Computed values

tetragonal YNbGe in P4/nmm, no. 129 / PBEsol (remark: doubtful: the cell is unstable against strain in DFT) / single-crystal elastic constant C11: 118.6 GPa / single-crystal elastic constant C12: 143.9 GPa / single-crystal elastic constant C13: 67.96 GPa / single-crystal elastic constant C33: 192.5 GPa / single-crystal elastic constant C44: 65.52 GPa
orthorhombic Co4Al2InGe in Pmmm, no. 47 / HSEsol (remark: doubtful) / formation energy referenced to the Pmmm phases of Co4Al3Ge and Co4In3Ge: 43.82 meV/atom